First-principles data

Crystal & Symmetry & Case & Method & VBM depth below vacuum [eV] & measured \\
\hline
(010)-oriented ordered Ge0.5Sn0.5O2 surface & #65 & 13.3 Å slab & r²SCAN & 7.75 & - \\
(010)-oriented Al3P2As surface & #44 & 5.9 Å slab & GGA-PBE & 5.35 & - \\
(11-20)-oriented wurtzite cadmium sulfide surface & - & 8.3 Å slab & r²SCAN & 6.38 & CdS (P63mc): ionisation energy = 7.21 eV \\
(10-10)-oriented wurtzite aluminum phosphide surface & #186 & 6.7 Å slab & PBE+D3(BJ) & 5.65 & - \\
1T-hafnium diselenide & - & 2D slab, 2-layer & GGA-PBE & 5.48 & - \\
(001)-oriented rutile hafnium oxide surface & - & 8.0 Å slab & LDA & 5.53 & - \\
ordered Cs0.5K0.5Br & - & thin (11-20)-oriented layer, thickness of about 7 Å, with substitution of the outermost Cs by Rb & GGA-PBEsol & 5.62 & - \\
NaGaSe2 & I4/mcm & (101) surface, 4.9 Å film & GGA-PBE & 4.52 & - \\